Calculated properties

compound & system & method & remark & result \\
\hline
antipolar Pbca phase of Hf$_{0.75}$Zr$_{0.25}$O$_{2}$ with Y substituted on 12.5% of the cation sites and 3.12% of the O sites vacant for charge compensation & zero external stress, random alloy modelled by one Hf$_{21}$Zr$_{7}$Y$_{4}$O$_{62}$ SQS & HSE06 on r²SCAN+rVV10 geometries & not checked against measurements & total energy difference with respect to the polar Pca2_1 polymorph 0.2 meV per formula unit \\
Sc on S's site in free-standing monolayer 2H-MoS2 & - & rev-vdW-DF2 & such values missed their lab check & (+/0) thermodynamic transition level above the valence band edge 0.21 eV; (+/0) thermodynamic transition level below the conduction band edge 1.51 eV; ε(+1/0) − E$_{vac}$ -5.95 eV; (0/-) thermodynamic transition level above the valence band edge 1.35 eV; (0/-) thermodynamic transition level below the conduction band edge 0.38 eV; ε(0/-1) − E$_{vac}$ -4.81 eV \\